compound, space group, case, functional, DOS within ~0.2 eV of E_F [states/eV per atom]
MgPtPdAl, F-43m, "(110) surface, 13.1 Å film", r²SCAN+SOC, 0.405